HSE06 on r2SCAN geometries predicts that Zn2SnO4 (P4122) with Ga on 6.25% of the Zn sites (1.5×10²¹ cm⁻³) (periodic array of neutral dopants, site beside 6 O, at the undoped r2SCAN lattice, site symmetry 2, no spin-orbit coupling) (remark: not checked against measurements; another form is close in energy, and other methods may prefer it) has a valence-band shift ΔEv relative to the undoped crystal, aligned at the host cores of -0.085 eV, a valence-band-edge spectral weight after doping of 93 %, a proportion of the VBM wavefunction residing on Ga of 0.1 %, an energy shift of the bottom of the conduction band on doping, with the cores of the host atoms lined up of -0.272 eV, an unfolded weight at the conduction band edge Ec of 99 % and a Ga contribution to the conduction band minimum of 2.4 %.
HSE06 on r2SCAN geometries predicts that Fd-3m diamond containing 2.8×10²¹ cm⁻³ of substitutional Ge (1.56% of all C sites) (periodic array of neutral dopants, at the undoped r2SCAN lattice, no spin-orbit coupling) (remark: not checked against measurements) has a valence-band shift ΔEv relative to the undoped crystal, aligned at the host cores of 0.208 eV, a valence-band-edge spectral weight after doping of 89 %, a proportion of the VBM wavefunction residing on Ge of 5.9 %, an energy shift of the bottom of the conduction band on doping, with the cores of the host atoms lined up of -0.028 eV, an unfolded weight at the conduction band edge Ec of 96 % and a Ge contribution to the conduction band minimum of 3.8 %.
r2SCAN gives α-Ga2O3 (R-3c) with H/(H+O) = 2.08% (1.3×10²¹ cm⁻³) (periodic array of neutral dopants, at the undoped r2SCAN lattice, no spin-orbit coupling) (remark: not checked against measurements) a valence-band shift ΔEv relative to the undoped crystal, aligned at the host cores of -0.041 eV, a valence-band-edge spectral weight after doping of 93 %, a proportion of the VBM wavefunction residing on H of 0.1 %, an energy shift of the bottom of the conduction band on doping, with the cores of the host atoms lined up of 0.148 eV, an unfolded weight at the conduction band edge Ec of 94 % and a H contribution to the conduction band minimum of 1.5 %.
HSE06 on r2SCAN geometries predicts that InN (hexagonal, P63mc) with 6.25% O occupancy on the N site (2.0×10²¹ cm⁻³) (periodic array of neutral dopants, at the undoped r2SCAN lattice, no spin-orbit coupling) (remark: not checked against measurements) has a valence-band shift ΔEv relative to the undoped crystal, aligned at the host cores of -0.087 eV, a valence-band-edge spectral weight after doping of 89 %, a proportion of the VBM wavefunction residing on O of 0.5 %, an energy shift of the bottom of the conduction band on doping, with the cores of the host atoms lined up of -0.397 eV, an unfolded weight at the conduction band edge Ec of 97 % and an O contribution to the conduction band minimum of 2.7 %.
HSE06 on r2SCAN geometries gives Mg-substituted InSb (F-43m, 3.12% Mg occupancy on the In site, 4.5×10²⁰ cm⁻³) (periodic array of neutral dopants, at the undoped r2SCAN+rVV10 lattice, no spin-orbit coupling) (remark: not checked against measurements) a valence-band shift ΔEv relative to the undoped crystal, aligned at the host cores of 0.044 eV, a valence-band-edge spectral weight after doping of 99 %, a proportion of the VBM wavefunction residing on Mg of 0.2 %, an energy shift of the bottom of the conduction band on doping, with the cores of the host atoms lined up of 0.090 eV, an unfolded weight at the conduction band edge Ec of 96 % and a Mg contribution to the conduction band minimum of 0.3 %.
TASK on r2SCAN geometries predicts that InAlP2 (P-4m2) with C on 6.25% of the P sites (1.4×10²¹ cm⁻³) (ordered alloy, periodic array of neutral dopants, at the undoped r2SCAN lattice, no spin-orbit coupling) (remark: not checked against measurements) has a valence-band shift ΔEv relative to the undoped crystal, aligned at the host cores of 0.113 eV, a valence-band-edge spectral weight after doping of 98 %, a proportion of the VBM wavefunction residing on C of 4.8 %, an energy shift of the bottom of the conduction band on doping, with the cores of the host atoms lined up of 0.079 eV, an unfolded weight at the conduction band edge Ec of 96 % and a C contribution to the conduction band minimum of 2.8 %.
HSE06 on r2SCAN geometries predicts that Te-doped InAlP2 (P4̅m2), 6.25% Te_P, 1.4×10²¹ cm⁻³ (ordered alloy, periodic array of neutral dopants, at the undoped r2SCAN lattice, no spin-orbit coupling) (remark: not checked against measurements) has a valence-band shift ΔEv relative to the undoped crystal, aligned at the host cores of -0.065 eV, a valence-band-edge spectral weight after doping of 99 %, a proportion of the VBM wavefunction residing on Te of 7.2 %, an energy shift of the bottom of the conduction band on doping, with the cores of the host atoms lined up of -0.180 eV, an unfolded weight at the conduction band edge Ec of 89 % and a Te contribution to the conduction band minimum of 2.5 %.
LAK on r2SCAN geometries gives MgZnO2 (Pmc21) with Sb on 12.5% of the Mg sites (2.6×10²¹ cm⁻³) (ordered alloy, periodic array of neutral dopants, at the undoped r2SCAN lattice, site symmetry m, no spin-orbit coupling) (remark: not checked against measurements; the host is distorted throughout the cell; another form is close in energy, and other methods may prefer it) a valence-band shift ΔEv relative to the undoped crystal, aligned at the host cores of -0.037 eV, a valence-band-edge spectral weight after doping of 78 %, a proportion of the VBM wavefunction residing on Sb of 0.2 % and a VBM exchange splitting ΔEex (minority − majority) of 0.032 eV.
r2SCAN predicts that Sn-substituted BAs (F-43m, 1.56% Sn occupancy on the B site, 5.7×10²⁰ cm⁻³) (periodic array of neutral dopants, at the undoped r2SCAN lattice, no spin-orbit coupling) (remark: not checked against measurements) has a valence-band shift ΔEv relative to the undoped crystal, aligned at the host cores of -0.003 eV, a valence-band-edge spectral weight after doping of 98 %, a proportion of the VBM wavefunction residing on Sn of 1.5 %, an energy shift of the bottom of the conduction band on doping, with the cores of the host atoms lined up of -0.061 eV, an unfolded weight at the conduction band edge Ec of 98 % and a Sn contribution to the conduction band minimum of 3.0 %.
r2SCAN predicts that Mg-substituted InSb (F-43m, 1.56% Mg occupancy on the In site, 2.3×10²⁰ cm⁻³) (periodic array of neutral dopants, at the undoped r2SCAN+rVV10 lattice, no spin-orbit coupling) (remark: not checked against measurements) has a valence-band shift ΔEv relative to the undoped crystal, aligned at the host cores of 0.017 eV, a valence-band-edge spectral weight after doping of 99 %, a proportion of the VBM wavefunction residing on Mg of 0.1 %, an energy shift of the bottom of the conduction band on doping, with the cores of the host atoms lined up of 0.046 eV, an unfolded weight at the conduction band edge Ec of 98 % and a Mg contribution to the conduction band minimum of 0.1 %.
LAK on r2SCAN geometries predicts that Si3Ge (P-4m2) doped with titanium to 7.5×10²⁰ cm⁻³ (6.25% of the germanium sites) (ordered alloy, periodic array of neutral dopants, at the undoped r2SCAN lattice, no spin-orbit coupling) (remark: not checked against measurements) has a valence-band shift ΔEv relative to the undoped crystal, aligned at the host cores of -0.116 eV, a valence-band-edge spectral weight after doping of 89 % and a proportion of the VBM wavefunction residing on Ti of 13 %.
HSE06 on r2SCAN geometries predicts that 3C-SiC (space group F-43m) doped with 1.5×10²¹ cm⁻³ Mg occupying 3.12% of the C sites (periodic array of neutral dopants, at the undoped r2SCAN lattice, site symmetry 3m, no spin-orbit coupling) (remark: not checked against measurements; another form is close in energy, and other methods may prefer it) has a valence-band shift ΔEv relative to the undoped crystal, aligned at the host cores of -0.182 eV, a valence-band-edge spectral weight after doping of 79 %, a proportion of the VBM wavefunction residing on Mg of 0.3 %, an energy shift of the bottom of the conduction band on doping, with the cores of the host atoms lined up of 0.013 eV, an unfolded weight at the conduction band edge Ec of 88 % and a Mg contribution to the conduction band minimum of 2.9 %.
HSE06 on r2SCAN geometries gives 4H-SiC (P63mc) doped with 7.6×10²⁰ cm⁻³ S (1.56% of the C sublattice) (periodic array of neutral dopants, site beside 4 Si (hexagonal), at the undoped r2SCAN lattice, site symmetry m, no spin-orbit coupling) (remark: not checked against measurements; another form is close in energy, and other methods may prefer it) a valence-band shift ΔEv relative to the undoped crystal, aligned at the host cores of -0.028 eV, a valence-band-edge spectral weight after doping of 97 %, a proportion of the VBM wavefunction residing on S of 1.3 %, an energy shift of the bottom of the conduction band on doping, with the cores of the host atoms lined up of -0.044 eV, an unfolded weight at the conduction band edge Ec of 75 % and a S contribution to the conduction band minimum of 1.7 %.
HSE06 on r2SCAN geometries gives ZnO (P63mc) with Ce on 2.78% of the Zn sites (1.2×10²¹ cm⁻³) (periodic array of neutral dopants, at the undoped r2SCAN lattice, site symmetry m, no spin-orbit coupling) (remark: not checked against measurements; another form is close in energy, and other methods may prefer it) a valence-band shift ΔEv relative to the undoped crystal, aligned at the host cores of -0.020 eV, a valence-band-edge spectral weight after doping of 90 %, a proportion of the VBM wavefunction residing on Ce of 0.1 %, an energy shift of the bottom of the conduction band on doping, with the cores of the host atoms lined up of -0.027 eV, an unfolded weight at the conduction band edge Ec of 79 % and a Ce contribution to the conduction band minimum of 11 %.
r2SCAN predicts that N-substituted GaSb (F-43m, 3.12% N occupancy on the Sb site, 5.5×10²⁰ cm⁻³) (periodic array of neutral dopants, at the undoped r2SCAN+rVV10 lattice, no spin-orbit coupling) (remark: not checked against measurements; the doped cell is a semimetal) has a valence-band shift ΔEv relative to the undoped crystal, aligned at the host cores of -0.054 eV, a valence-band-edge spectral weight after doping of 91 % and a proportion of the VBM wavefunction residing on N of 1.2 %.
r2SCAN predicts that cubic BN (F-43m) containing 2.7×10²¹ cm⁻³ substitutional S on N sites (3.12% site fraction) (periodic array of neutral dopants, at the undoped r2SCAN lattice, no spin-orbit coupling) (remark: not checked against measurements) has a valence-band shift ΔEv relative to the undoped crystal, aligned at the host cores of 0.014 eV, a valence-band-edge spectral weight after doping of 98 %, a proportion of the VBM wavefunction residing on S of 4.1 %, an energy shift of the bottom of the conduction band on doping, with the cores of the host atoms lined up of -0.244 eV, an unfolded weight at the conduction band edge Ec of 98 % and a S contribution to the conduction band minimum of 7.5 %.